Simulation summary

Q: What does PBE+D3(BJ) give for 4H-CdBr2?
A: The low-frequency dielectric constant is 8.2.
When CdBr2 (R-3m) is measured, the static permittivity is 8.6 (293 K, at 500 kHz).

Q: What does DFT-PBEsol give for Mg4 O8 Pb1 Si1 [F-43m]?
A: The low-frequency dielectric constant is 11.3.

Q: What does DFT-PBEsol give for ordered Sc0.5Al0.5N [R3m] (+1.5% biaxial strain in the (10-10) plane, other dimensions held)?
A: The low-frequency dielectric constant is 11.6.

Task: estimate the DFT (r2SCAN) result for Ga1 Hg1 In1 Te4 [I-4] (remark: doubtful).
Answer: low-frequency dielectric constant 13.9

Q: What does DFT (LDA) give for wurtzite AlN?
A: The low-frequency dielectric constant is 8.5.
As measured, it has a static permittivity of 8.8 (wurtzite).

Task: estimate the DFT-PBE result for ordered In0.25Ga0.75N [Pm] (-1% uniaxial strain along [010]) (remark: doubtful).
Answer: low-frequency dielectric constant 12.8

Q: What does PBE+D3(BJ) give for WMoSe4 [P-6m2] (+1.6% biaxial strain in the (0001) plane, other dimensions held) (remark: doubtful)?
A: The low-frequency dielectric constant is 14.0.

Q: What does PBE+D3(BJ) give for Br2 Nb1 Se2 [C2/m] (+1.2% biaxial strain in the (001) plane) (remark: doubtful)?
A: The low-frequency dielectric constant is 8.5.

Task: estimate the DFT-PBE result for quartz (SiO2) [P3_221].
Answer: low-frequency dielectric constant 4.6
When SiO2 (P3221) is measured, the static permittivity is 4.5 (quartz, at 1.8 GHz).

Q: What does DFT-PBEsol give for C1 Cu2 N2 [I4/mmm] (-0.75% biaxial strain in the (100) plane) (remark: doubtful)?
A: The low-frequency dielectric constant is 15.9.

Task: estimate the DFT (r2SCAN) result for ordered Sn0.5Ge0.5O2 [P2/c] (-1.2% biaxial strain in the (100) plane).
Answer: low-frequency dielectric constant 12.7

Q: What does DFT-PBE give for ordered AlAs0.75Sb0.25 [Pmm2] (-2.4% biaxial strain in the (100) plane, other dimensions held) (remark: doubtful)?
A: The low-frequency dielectric constant is 11.9.

Task: estimate the DFT-PBEsol result for 4H-SiC (at 6 GPa).
Answer: low-frequency dielectric constant 10.4
When SiC (4H, P63mc) at ambient pressure is measured, the static permittivity is 10.2.

Q: What does DFT-PBE give for wurtzite MgTe (+1% biaxial strain in the (0001) plane)?
A: The low-frequency dielectric constant is 8.1.
Experimentally, unstrained MgTe (β, wurtzite, P63mc) has a static permittivity of 6.1.

Q: What does DFT-PBE give for Al1 In2 P3 [P3m1] (-1% biaxial strain in the (11-20) plane) (remark: doubtful)?
A: The low-frequency dielectric constant is 12.7.

Q: What does DFT-PBE give for GaP [R-3m] (-0.8% biaxial strain in the (10-10) plane) (remark: doubtful)?
A: The low-frequency dielectric constant is 13.9.
Measurements on unstrained GaP (cubic, F-43m) find a static permittivity of 11.1.